DFT results

1. HfTiSe<sub>2</sub>Te<sub>2</sub> (space group Pm, No. 6), (100) biaxial strain, ε = +1%: rVV10 lowest optical-branch frequency at the BZ center (negative for an imaginary mode) 59.30 1/cm
2. intermetallic IrCuAl<sub>4</sub> (space group I422, No. 97): rSCAN (remark: doubtful: it includes the strain energy of another functional's geometry) E<sub>form</sub> -0.44 eV/atom